β-Si3N4 [P63/m], P on Si's site, charge -2, spin 1/2, about C1 symmetry
functional: r²SCAN on HSE06 geometries
remark: this charge is never the stable one
net spin on all the N atoms: 0.32 electrons
net spin on all the P atoms: 0.56 electrons
net spin on all the Si atoms: 0.11 electrons